| Compound | Space group | Case | Theory | Result |
|---|---|---|---|---|
| 2H-ScCuO2 | P6_3/mmc | under +1.12% shear between [0001] and [11-20] | r2SCAN meta-GGA | mean distance to the nearest neighbour 1.902 Å; shortest distance from Sc to its first shell of neighbours 2.123 Å; longest distance from Sc to its first shell of neighbours 2.123 Å |
| Zr3Te | Pm-3m | at the lattice parameters of Ti3Te | r2SCAN meta-GGA | mean distance to the nearest neighbour 2.919 Å; mean distance from the Zr site to its 12 nearest neighbours 2.919 Å |
| KGaO2 | P6_3/mmc | at the lattice parameters of KScO2 | r2SCAN meta-GGA | mean distance to the nearest neighbour 2.273 Å; mean distance from the Ga site to its 6 nearest neighbours 2.112 Å |
| BaAuO2 | P6_3/mmc | under +3.38% shear between [0001] and [11-20] | r2SCAN meta-GGA | mean distance to the nearest neighbour 2.102 Å; shortest distance from Au to its first shell of neighbours 1.911 Å; longest distance from Au to its first shell of neighbours 1.911 Å |
| CdAlPSe | R3m | on the lattice of ZnAlPSe | r2SCAN meta-GGA | mean distance to the nearest neighbour 2.353 Å; mean distance from the Cd site to its 4 nearest neighbours 2.506 Å |
| SnPbGe3Si3 | Pm | +1.6% (001) biaxial strain, out-of-plane dimension fixed | DFT (PBEsol) | mean distance to the nearest neighbour 2.511 Å; shortest distance from Ge to its first shell of neighbours 2.453 Å; longest distance from Ge to its first shell of neighbours 2.691 Å |
| TaW3 | Immm | +2% (001) biaxial strain, out-of-plane dimension fixed | r2SCAN meta-GGA | mean distance to the nearest neighbour 2.774 Å; shortest distance from Ta to its first shell of neighbours 2.817 Å; longest distance from Ta to its first shell of neighbours 2.821 Å |
| fluorite-type LuH2 | - | under +3% shear between [001] and [110] | r2SCAN meta-GGA | mean distance to the nearest neighbour 2.147 Å; shortest distance from Lu to its first shell of neighbours 2.147 Å; longest distance from Lu to its first shell of neighbours 2.178 Å |
| W8Hg | I4/mmm | at the lattice parameters of Ta8Hg | r2SCAN meta-GGA | mean distance to the nearest neighbour 2.782 Å; mean distance from the W site to its 14 nearest neighbours 3.057 Å |
| Bi4Te4SeS | P2/m | at the lattice parameters of Sn4Te4SeS | r2SCAN+rVV10 | mean distance to the nearest neighbour 2.965 Å; mean distance from the Bi site to its 6 nearest neighbours 2.986 Å |
| SnIrF6 | R-3 | at the lattice parameters of PbIrF6 | DFT (PBEsol) | mean distance to the nearest neighbour 2.002 Å; mean distance from the Sn site to its 6 nearest neighbours 2.355 Å |
| Ga4NP2Sb | R3m | at the lattice parameters of Ga4NP2As | r2SCAN meta-GGA | mean distance to the nearest neighbour 2.204 Å; mean distance from the Sb site to its 4 nearest neighbours 2.511 Å |
| HfCu2Zn | P4/mmm | at the lattice parameters of HfIr2Zn | r2SCAN meta-GGA | mean distance to the nearest neighbour 2.727 Å; mean distance from the Cu site to its 12 nearest neighbours 2.804 Å |
| ScIn2AlN4 | R3m | +2% (0001) biaxial strain, out-of-plane dimension fixed | DFT (PBEsol) | mean distance to the nearest neighbour 2.238 Å; shortest distance from Sc to its first shell of neighbours 2.244 Å; longest distance from Sc to its first shell of neighbours 2.254 Å |
| NbZr2TiN2 | Amm2 | at the lattice parameters of HfZr2TiN2 | r2SCAN meta-GGA | mean distance to the nearest neighbour 2.180 Å; mean distance from the Nb site to its 3 nearest neighbours 2.228 Å |
| In3AlAs4 | Pm | on the lattice of In3AlSb4 | r2SCAN meta-GGA | mean distance to the nearest neighbour 2.738 Å; mean distance from the As site to its 4 nearest neighbours 2.797 Å |